1. Br2 Ca2 O5 Ti2 (I4/mmm, No. 139): the study of doping limits (r²SCAN+rVV10, against HSE06's band edges) n-type pinning energy below the CBM -0.25 eV, p-type doping limit above the VBM 1.34 eV
2. Ta2PdS6 (C2/m): optB86b-vdW energy cost of exfoliation per unit area (ΔE_exf) 25.5 meV Å⁻²
3. Ga1 Rh2 Zn1 (P4/mmm, No. 123): DFT (r2SCAN) ΔEf -0.66 eV atom⁻¹
4. Al1 Ca2 Nb1 O6 (P21/c, No. 14): hybrid DFT (HSE06) calculated bandgap 5.12 eV
5. Ni7 Pd1 S16 (R-3, No. 148): hybrid DFT (HSE06) calculated bandgap 1.30 eV
6. Ga7 In1 Sb8 (F-43m, No. 216): DFT (r2SCAN) volume per atom 29.6 Å³/atom
7. cinnabar (HgS) (P3221, No. 154), S-site As: r²SCAN+rVV10, against HSE06's band edges donor ionization energy 1.47 eV, acceptor charge transition level referenced to the VBM 0.94 eV, distance of the deepest charge transition level from the closer band edge 0.94 eV, defect emission peak energy 0.92 eV, classical capture barrier 0.61 eV
8. GaPb2Sb (I-42d), (114) surface: r²SCAN+rVV10 surface formation energy 0.55 J/m^2